DFT results

Crystal & System & Method & Remark & Result \\
\hline
amorphous SiO2 surface bearing 4.1 OH groups per nm² & tricarbonyl(1,3-cyclohexadiene)ruthenium adsorbed on a full inhibitor layer of butylphosphonic acid (bound by BuPO3H2 + OH* → PC4H10O3* + H2O; 3.4 per nm²), lateral cell area: 1.45 nm² & transition-state theory on optB88-vdW//r2SCAN+rVV10 & not checked against measurements; one patch of a glass that a learned potential made; the slab has a lower form; with estimated vibrations & Arrhenius desorption activation energy of the intact molecule at 250 °C 0.77 eV; log10(k_des/s⁻¹) for molecular desorption at 150 °C 8.8; log10(k_des/s⁻¹) for molecular desorption at 250 °C 10.6; log10(k_des/s⁻¹) for molecular desorption at 350 °C 11.8 \\
c-BN & P substitutional on N (PN) & DD-RSH-CAM & - & (1+/0) CTL above the VBM 0.77 eV; (1+/0) CTL below the CBM 5.78 eV \\
Si(100) (2×1) reconstructed surface with every dimer atom capped by one Cl & B2H6 adsorbed, in-plane cell area 1.18 nm², pressure of the gas 10 Pa & transition-state theory on optB88-vdW//r2SCAN+rVV10 & not checked against measurements & lg θ_eq for molecular adsorption at 250 °C, with no reactions considered -8.1 \\
CHCHCHC* → CHCHCC* + H* on the Al-terminated Al3Ti(110) surface & - & harmonic transition-state theory on r2SCAN+rVV10//rev-vdW-DF2 & the same calculation in rev-vdW-DF2 missed its lab check on barriers & log10 k_fwd (s⁻¹) at 200 °C 3.8; log10 k_fwd (s⁻¹) at 300 °C 5.4; log10 k_fwd (s⁻¹) at 400 °C 6.6; log10 of the reverse rate coefficient in s⁻¹ per surface site at 300 °C, for unit coverages of the reacting species 9.7 \\
reaction MoCp(CO)* → Mo(CO)* + (Cp)* on Mo(110) & - & harmonic transition-state theory on r2SCAN+rVV10//rev-vdW-DF2 & the same calculation in rev-vdW-DF2 missed its lab check on barriers & log10 of the reverse rate coefficient in s⁻¹ per surface site at 300 °C, for unit coverages of the reacting species 7.1 \\
amorphous In-Ga-Zn oxide (In:Ga:Zn = 10:1:1) & O atom (neighbours In at 2.16 Å (which has 5 O), In at 2.16 Å (6 O), In at 2.19 Å (5 O), In at 2.29 Å (5 O)), defect-free, quenched sample 3 & HSE06 ΔSCF on r2SCAN geometries & not checked against measurements; a learned potential made the glass & ΔBE(O 1s) relative to the O mean in the defect-free film -0.04 eV \\
gaseous P(O)H2 & name: dihydridooxophosphorus & r2SCAN-D4//ωB97X-D3(BJ) & not checked against measurements & vertical ionisation energy (VIE) 9.94 eV; adiabatic IE 9.12 eV; EA_v 1.20 eV; adiabatic electron affinity 1.69 eV; vertical electron detachment energy of the anion 1.95 eV \\
amorphous Al2O3 surface bearing 7.2 OH groups per nm² & PCl3 adsorbed, lateral cell area: 1.11 nm² & ωB97M-V//r2SCAN+rVV10 & not checked against measurements; includes a surface proton's move; one patch of a glass that a learned potential made; the slab has a lower form & ΔE_ads for the molecularly adsorbed state (negative = stable) -0.77 eV \\
beta-Si3N4 & C–H defect pair (C_Si–H_i), C1 geometry, q = -3 & HSE06 at r2SCAN's lattice & further local modes may be missing & bond length r(C–H) in the defect centre 1.070 angstrom \\
pair of neutral Cu and Tc atoms in vacuum & energies in the center-of-mass system, collision at zero impact parameter, lowest state found & scalar-relativistic MP2 & not checked against measurements; less sure, as one determinant describes the pair poorly & r_min(E = 10 eV) 1.530 angstrom; r_min(E = 30 eV) 1.291 angstrom; r_min(E = 100 eV) 1.038 angstrom; r_min(E = 300 eV) 0.814 angstrom \\
Lu-doped wurtzite AlN with Lu on 16.7% of cation sites & (0001) film, 0% biaxial strain, one Al40Lu8N48 SQS & DFT-PBEsol & the same calculation in r2SCAN+rVV10 missed its lab check & kt2 (electromechanical coupling) 12.2 % \\
gaseous Cu(O2CH)2⁺ & singlet, cation of: bis(formato)copper & PBE0-D3(BJ)//ωB97X-D3(BJ) & - & electronic energy difference (triplet minus singlet) 0.54 eV \\